ordered Hf0.5Ti0.5Ge in Cmmm, no. 65, +2.25% (100) biaxial strain, out-of-plane dimension fixed
functional: GGA-PBEsol
density of states within about 0.2 eV of the Fermi level: 0.500 states/eV per atom
mean in-plane stress, positive in tension: 5.345 GPa

ReMoS4, two-dimensional crystal
functional: GGA-PBEsol
density of states within about 0.2 eV of the Fermi level: 0.491 states/eV per atom